DFT results

At the vdW-DF-C09 level, CuZnLi₅ (space group C2) shows a volume per atom of 14.8 Å³ per atom.
According to HSE06, Ca2LaSbO6 (space group P21/c) has a volume per atom of 14.0 Å³ per atom.
According to rVV10, OsKOCl₄ (space group C2/m) has a volume per atom of 22.2 Å³ per atom.
At the r2SCAN level, Ti₅GeSb₂ (space group I4/mcm) shows a volume per atom of 17.5 Å³ per atom.